1. a-SiOCN containing 11 at.% H (Si40O40N18C10H14 cell), reaction Si-C + HBr → Si-Br + H-C of one molecule with one Si-C bond, at one 1.88 Å bond picked as typical, with the attacked Si bonded to 2 O, 1 N and 1 C, and the leaving C to 2 H and 2 Si at angles of 106°, 106° and 129° to the bond, in the product: r2SCAN+rVV10 (remark: the glass is a bond-switching model) Si–C distance (attacked atom to leaving atom) 2.79 Å, r(Si_attacked–Br_molecule) 2.33 Å, r(Br_mol···H_transferred) 2.68 Å, distance between the leaving C and the transferred H 1.09 Å
2. porous organosilicate glass (SiCOH) with two methyl groups to three Si (modelled as Si27C18O45H54), reaction Si-CH3 + HBr → Si-Br + CH4 of one molecule with one Si-CH3 bond, at one 1.84 Å bond picked for a low product, with the attacked Si bonded to 3 O and 1 C, and the leaving C to 3 H and 1 Si at angles of 110°, 111° and 111° to the bond, with the molecule beside it, before it reacts: r2SCAN+rVV10 (remark: the glass is a bond-switching model) Si–C distance (attacked atom to leaving atom) 1.85 Å, r(Si_attacked–Br_molecule) 4.81 Å, r(Br_mol···H_transferred) 1.42 Å, distance between the leaving C and the transferred H 2.77 Å